{"compound": "TiNiCu2", "space_group": "P4/nmm", "method": "PBEsol", "lowest Γ-point phonon frequency excluding acoustic modes (imaginary reported as negative) [cm⁻¹]": 95.74}
{"compound": "NbCoRuSi2", "space_group": "I-4m2", "system": "constrained to the NbCoNiSi2 lattice", "method": "PBEsol", "calculated E_gap [eV]": 0.00}
{"compound": "Y6LuScO2", "space_group": "Fm-3m", "method": "HSE06", "lowest Γ-point phonon frequency excluding acoustic modes (imaginary reported as negative) [cm⁻¹]": 48.24}
{"compound": "Lu2PbI2", "space_group": "R-3m", "method": "rVV10", "lowest Γ-point phonon frequency excluding acoustic modes (imaginary reported as negative) [cm⁻¹]": 53.93}
{"compound": "ordered ZnSe0.5Te0.5", "space_group": "P3m1", "measured": "ZnSe0.5Te0.5 (alloy, F-43m): band gap = 2.12 eV", "method": "PBEsol", "calculated direct gap Eg,dir [eV]": 0.448}
{"compound": "BaCa2O3", "space_group": "Immm", "method": "PBEsol", "remark": "without LO-TO splitting", "highest optical phonon frequency at Γ [cm⁻¹]": 481}
{"compound": "BaPtSnGe2", "space_group": "I4mm", "method": "PBEsol", "cell volume per atom [Å^3/atom]": 22.9}
{"compound": "CdAs2", "space_group": "I4122", "system": "-4.5% biaxial strain in (110), no Poisson relaxation", "measured": "unstrained CdAs2 (tetragonal, I4122): band gap = 1.0 eV", "method": "HSE06", "calculated E_gap [eV]": 1.21}
{"compound": "CaCo2SiGe", "space_group": "I4mm", "method": "PBEsol+DMFT", "long-time d-shell moment in the paramagnet (maximum over sites) [μB]": 0.092, "highest instantaneous on-site magnetic moment of the d electrons [μB]": 1.368, "mass enhancement m*/m": 1.244}
{"compound": "ordered Cd0.4Hg0.6S", "space_group": "R3m", "method": "HSE06", "calculated direct gap Eg,dir [eV]": 0.935}
{"compound": "In2GaSb3", "space_group": "P3m1", "method": "MACE-MPA-0 (machine-learned potential)", "VRH shear modulus G [GPa]": 19.46, "aggregate Young's modulus Y (VRH) [GPa]": 50.76, "elastic modulus C11 [GPa]": 74.72, "elastic modulus C12 [GPa]": 29.58, "elastic modulus C13 [GPa]": 24.46, "elastic modulus C33 [GPa]": 82.64}
{"compound": "ordered Cu2ZnSnSe3.5S0.5", "space_group": "P1", "method": "r2SCAN0", "cell volume per atom [Å^3/atom]": 22.6}
{"compound": "B3N2P", "space_group": "I-4m2", "system": "at 6 GPa", "method": "r²SCAN", "lowest Γ-point phonon frequency excluding acoustic modes (imaginary reported as negative) [cm⁻¹]": 369.3}
{"compound": "Cu2Co", "space_group": "P-3m1", "method": "HSE06", "remark": "doubtful", "formation energy from the elements [eV atom⁻¹]": 0.10}
{"compound": "AlIn3N2PAs", "space_group": "P1", "system": "uniaxially strained by -3% along [001]", "method": "r²SCAN", "lowest Γ-point phonon frequency excluding acoustic modes (imaginary reported as negative) [cm⁻¹]": 82.01}
{"compound": "ordered GaP0.4As0.6", "space_group": "I-4m2", "method": "PET-OMAD-S (machine-learned potential)", "remark": "without LO-TO splitting", "highest optical phonon frequency at Γ [cm⁻¹]": 350}
{"compound": "CuGaSTe", "space_group": "I212121", "method": "PBEsol", "remark": "without LO-TO splitting", "highest optical phonon frequency at Γ [cm⁻¹]": 297}
{"compound": "AuGaTe2", "space_group": "I-42d", "method": "SOGGA11", "lowest Γ-point phonon frequency excluding acoustic modes (imaginary reported as negative) [cm⁻¹]": 28.20}
{"compound": "KTaP2", "space_group": "I-42d", "method": "LAK", "cell volume per atom [Å^3/atom]": 31.2}
{"compound": "Pb2SiS4", "space_group": "P21/m", "method": "PBEsol", "remark": "without LO-TO splitting", "highest optical phonon frequency at Γ [cm⁻¹]": 530}
{"compound": "ordered NaAgCl1.5Br0.5", "space_group": "P4/mmm", "method": "r2SCAN+D3(BJ)-ATM", "average ε∞": 3.589, "polarization-averaged long-wavelength refractive index": 1.894}
{"compound": "AgBiO2", "space_group": "C2/m", "method": "PBEsol", "lowest Γ-point phonon frequency excluding acoustic modes (imaginary reported as negative) [cm⁻¹]": 43.54, "average ε∞": 6.461, "polarization-averaged long-wavelength refractive index": 2.542}
{"compound": "CoCu5", "space_group": "P4/mmm", "system": "uniaxially strained by +1.5% along [001]", "method": "PET-OMat-S (machine-learned potential)", "cell volume per atom [Å^3/atom]": 11.7}
{"compound": "Ba2AlNbO6", "space_group": "Fm-3m", "method": "HSE06", "cell volume per atom [Å^3/atom]": 12.5}
{"compound": "HgZnSn2Bi4", "space_group": "I-4", "method": "mBEEF", "remark": "doubtful: it includes the strain energy of another functional's geometry", "formation energy from the elements [eV atom⁻¹]": 0.04}
{"compound": "TaTiFe4", "space_group": "F-43m", "method": "AM05+SOC", "magnetic moment [μ_B/atom]": 0.99}
{"compound": "In7Pb2", "space_group": "P-31m", "method": "HSE06", "remark": "doubtful", "electronic DOS in a window of about ±0.2 eV centered on the Fermi energy [states/eV per atom]": 0.426}
{"compound": "BaAl2Se4", "space_group": "I4/m", "method": "MACE-MPA-0 (machine-learned potential)", "VRH shear modulus G [GPa]": 7.89, "aggregate Young's modulus Y (VRH) [GPa]": 21.17, "elastic modulus C11 [GPa]": 36.26, "elastic modulus C12 [GPa]": 15.46, "elastic modulus C13 [GPa]": 8.32, "elastic modulus C33 [GPa]": 65.91}
{"compound": "ordered Sc0.5Al0.5N", "space_group": "Pmmn", "system": "uniaxially strained by +3% along [100]", "method": "HSE06", "calculated direct gap Eg,dir [eV]": 2.051}
{"compound": "SrAl2O4", "space_group": "Pnma", "system": "at 10 GPa", "method": "PBEsol", "static k value": 10.9}
{"compound": "AcRhH6", "space_group": "R-3m", "system": "-1% biaxial strain parallel to (0001)", "method": "TASK", "calculated direct gap Eg,dir [eV]": 3.347}
{"compound": "ZnCrF6", "space_group": "R-3", "method": "LDA+SOC", "magnetic moment [μ_B/atom]": 0.25}